r²SCAN predicts that CoCaBH(001) in P4/nmm, no. 129 (spin-unpolarized) has an IP of 3.0 eV.